Calculated properties

crystal; space group; case; method; γ_surf [J m-2]
Ga3AlBAs5; Imm2; (100) surface, slab thickness = 5.8 Å; MACE-MPA-0+D3(BJ) (machine-learned potential); 0.80